Computed values

* Sc₃In₂GaN₆ (C2/m): r2SCAN energy of formation -1.0 eV per atom
* WHf₃Se₈ (Pmm2): SCAN (remark: doubtful: it includes the strain energy of another functional's geometry) energy of formation -1.0 eV per atom
* GaAl₂As₃ (Imm2): PBE+D4 energy of formation -0.4 eV per atom
* PbTa₂SiC₂Ge₂ (P2): PBE energy of formation 0.4 eV per atom
* Be₂CdZnTe₃Se (Cm): PBEsol energy of formation -0.4 eV per atom
* rutile SnO₂ (P4₂/mnm): PBEsol energy of formation -1.8 eV per atom [experimental value: formation enthalpy -580.7 kJ/mol (tetragonal, 298 K)]
* FeNi5Ga2N2 (I4/mmm): LDA (remark: doubtful: it includes the strain energy of another functional's geometry) energy of formation -0.3 eV per atom
* Lu₄ScGaAl₂O₁₂ (R3): LAK (remark: doubtful: it includes the strain energy of another functional's geometry) energy of formation -3.5 eV per atom
* SiGe₂N₄ (P2₁/m): PET-OMAD-S (machine-learned potential) energy of formation -0.5 eV per atom
* Sr₂PdAu₃Ge₄ (C222): PBEsol energy of formation -0.6 eV per atom
* Ti₃Ni₃GeSi₂ (P-6): r2SCAN (remark: doubtful: it includes the strain energy of another functional's geometry) energy of formation -0.8 eV per atom
* Ti₂N₂ClBr (Pmm2): RPBE (remark: doubtful: it includes the strain energy of another functional's geometry) energy of formation -1.3 eV per atom
* AlBiO3 (R-3): SevenNet-0 (machine-learned potential) energy of formation -2.1 eV per atom
* WMoSe₃Te (Pmn2₁), two-dimensional crystal, 1L nanosheet: PET-OMat-S+D3(BJ) (machine-learned potential) energy of formation -0.4 eV per atom
* β1-NiZn: WC energy of formation -0.3 eV per atom
* BeTe (F-43m): PBE (remark: doubtful: it includes the strain energy of another functional's geometry) energy of formation -0.4 eV per atom
* delta′-NbN: PBEsol energy of formation -1.4 eV per atom [experimental value: NbN (phase not stated): formation enthalpy -59 kcal/mol (298 K)]
* Cu₄In₃AlO₈ (P2/m): r2SCAN+D3(BJ) (remark: doubtful: it includes the strain energy of another functional's geometry) energy of formation -1.5 eV per atom
* B₃NP₂ (Imm2): PBEsol energy of formation -0.4 eV per atom
* CdSn₅O₆ (Pmm2), two-dimensional crystal, 1L nanosheet: LDA (remark: doubtful: it includes the strain energy of another functional's geometry) energy of formation -1.4 eV per atom
* In₆Se₅S (Cm), two-dimensional crystal, 1L nanosheet: PBE+D3(BJ) energy of formation -0.4 eV per atom
* CoNiSi₂ (Pmc2₁): PET-OMat-S (machine-learned potential) energy of formation -0.5 eV per atom
* CoAgCu₂ (P4/mmm): PBE energy of formation 0.2 eV per atom
* WTeSe (Pm), two-dimensional crystal, 1L nanosheet: SevenNet-0 (machine-learned potential) (remark: doubtful: it includes the strain energy of another functional's geometry) energy of formation -0.4 eV per atom